Computed values

We ran r²SCAN+rVV10 on MoCl5 adsorbed on a full inhibitor layer of 3-hexyne (bound by hexyne + H* → C6H11*; 2.7 per nm²), less one molecule per cell, on amorphous TiO2 with 4.1 OH per 100 Å² of surface (1.46 nm² surface unit cell) (remark: not checked against measurements; one patch of a glass that a learned potential made) and found that its molecular adsorption energy, E(surface + molecule) − E(surface) − E(molecule) is -1.45 eV. When tetrakis(dimethylamido)hafnium adsorbed on a full inhibitor layer of hexanethiol (bound by HexSH → C6H13S* + ½ H2; 5.7 per nm²), less one molecule per cell, on bare Ru(0001) surface (1.57 nm² surface unit cell) is calculated with rev-vdW-DF2//r²SCAN+rVV10 (remark: not checked against measurements), the molecular adsorption energy, E(surface + molecule) − E(surface) − E(molecule) is -0.65 eV. When (cyclopentadienyl)tris(dimethylamido)hafnium adsorbed on a full inhibitor layer of trichloro(propyl)silane (bound by Si(nPr)Cl3 + H* → SiC3H7Cl2* + HCl; 2.5 per nm²), less one molecule per cell, on amorphous HfO2 with 6.7 OH per 100 Å² of surface (1.19 nm² surface unit cell) is calculated with HSE06-D3(BJ)//r²SCAN+rVV10 (remark: not checked against measurements; one patch of a glass that a learned potential made), the molecular adsorption energy, E(surface + molecule) − E(surface) − E(molecule) is -1.25 eV. When W(CO)6 adsorbed on a full inhibitor layer of butanethiol (bound by BuSH → C4H9S* + ½ H2; 5.6 per nm²) on clean (100)-oriented TiN surface (1.78 nm² surface unit cell) is calculated with optB88-vdW//r²SCAN+rVV10 (remark: not checked against measurements; its electronic state is in doubt; the reference layer relaxed to a lower form), the molecular adsorption energy, E(surface + molecule) − E(surface) − E(molecule) is -0.43 eV.